Q: What does DFT-PBEsol give for TaVSe$_{5}$ (space group P$\bar{1}$)?
A: The mean density of states in a window of roughly ±0.4 eV centred on E$_{F}$ is 0.573 states/eV per atom.

Task: estimate the DFT-r2SCAN result for GeSi$_{2}$ (space group P$\bar{3}$m1) (2 GPa).
Answer: average volume per atom 20.4 Å3/atom